Simulation summary

When Mg_{Cd} in ZnCdO2 (space group P-4m2, tetragonal) (1/8 substitution) is calculated with GGA-PBEsol, the substitution energy is -3.37 eV.

We ran GGA-PBEsol on Nb substituting for Ta in a sheet of TaWS4 (1 in 6) and found that its substitution energy is -0.03 eV.